Calculated properties

vanadium(IV) oxybromide in #40 | r2SCAN+U+rVV10 | calculated VBM–CBM gap 1.36 eV